Computed values

CrGe2Br6 (C2/m) | r²SCAN+U+rVV10 | site moments (Cr): 3.55 μB
NiBO3 (R-3c) | r²SCAN+U | site moments (Ni): 1.28 μB | site moments (O): -0.08 μB
KCr(CO3)(PO4) (P21) | r²SCAN+U | site moments (Cr): 1.75 μB
NpRbCsBr6 (P-31c) | r²SCAN+U | site moments (Np): 2.99 μB
IrCoFeNb (Pmmm) | DFT-r2SCAN | site moments (Nb): -0.43 μB | site moments (Fe): 2.53 μB | site moments (Co): 1.03 μB | site moments (Ir): 0.03 μB
NpHgPbCl6 (P-31c) | r²SCAN+rVV10 | site moments (Np): 2.90 μB
PuInK2Cl8 (P2/m) | r²SCAN+rVV10 | site moments (Pu): 4.68 μB
GaPtO4 (I41md) | DFT-r2SCAN | site moments (Pt): 0.30 μB
Ru2AuO3F6 (Cm) | DFT-r2SCAN | site moments (Au): 0.54 μB
Mn5OF11 (P1) | r²SCAN+U | site moments (O): -0.11 μB
CeTl2CsCl6 (P21/c) | r²SCAN+U | site moments (Ce): 0.99 μB
Zn2Ni15Y2 (R-3m) | DFT-r2SCAN | site moments (Y): -0.07 μB
Al2Cu4ZrSr (P-6m2) | DFT-r2SCAN | site moments (Sr): 0.05 μB | site moments (Zr): 0.05 μB
FeNi6Ag (P4/mmm) | DFT-r2SCAN | site moments (Fe): 3.12 μB
FeNi6Ga (P4/mmm) | DFT-r2SCAN | site moments (Fe): 3.20 μB | site moments (Ga): -0.03 μB
RuCo3Sc2 (P63/mmc) | DFT-r2SCAN | site moments (Sc): -0.30 μB | site moments (Co): 1.71 μB | site moments (Ru): 0.49 μB
NpAgCsCl6 (Imma) | r²SCAN+U | site moments (Np): 2.86 μB
Mn3B2 (P4/mbm) | DFT-r2SCAN | site moments (B): -0.14 μB
EuSrCl2F2 (P4mm) | DFT-r2SCAN | site moments (Eu): 6.77 μB
UI2F (R3m) | r²SCAN+rVV10 | site moments (U): 2.52 μB
V2TiTe6 (C2/m) | r²SCAN+rVV10 | site moments (Ti): 0.19 μB | site moments (V): 1.69 μB
GaNi5Fe2 (Fmmm) | DFT-r2SCAN | site moments (Fe): 3.03 μB | site moments (Ga): -0.04 μB
FeMn4O8 (C2/m) | r²SCAN+U | site moments (Fe): -3.94 μB
Fe2ScBP (I4mm) | DFT-r2SCAN | site moments (Fe): 2.42 μB | site moments (B): -0.10 μB
CsReCl6 (C2/c) | r²SCAN+rVV10 | site moments (Re): 1.24 μB
Ir4Ni5 (I4/mmm) | DFT-r2SCAN | site moments (Ir): 0.31 μB
Mn4MgCu3O12 (Im-3) | r²SCAN+U | site moments (Cu): -0.66 μB | site moments (Mn): 2.57 μB | site moments (O): -0.06 μB
Rh2AsO6 (P42/mnm) | DFT-r2SCAN | site moments (Rh): 0.24 μB
U3GaCs3S8 (R-3m) | r²SCAN+rVV10 | site moments (Ga): -0.03 μB | site moments (U): 1.94 μB
PuAgF6 (P-31c) | DFT-r2SCAN | site moments (Ag): -0.10 μB | site moments (Pu): 2.78 μB
Al6Fe10B (P-31m) | DFT-r2SCAN | site moments (Al): -0.11 μB | site moments (B): -0.19 μB
SnCeOS2 (P4/nmm) | DFT-r2SCAN | site moments (Ce): 0.59 μB